{"compound": "SnGe4O9", "space_group": "C2", "system": "Eu on Sn's site", "method": "the study of a defect in HSE06 (in r2SCAN's lattice)", "HSE06 donor ionization energy [eV]": 3.05, "HSE06 depth of the defect's deepest level from the nearer band edge [eV]": 1.70}